DFT results

r2SCAN+rVV10 gives the reaction SiH4(g) → SiH3* + H* (dissociative adsorption; SiH3 goes to the C atom and H to the Si atom) at an atom of a step's edge and the lower terrace's nearest (bare C and bare Si) on otherwise H-covered 4H-SiC(0001) with bilayer steps (2.62 nm² cell) a product-state bond length of the newly formed Si–C bond of 1.91 Å and a product-state bond length of the newly formed H–Si bond of 1.48 Å.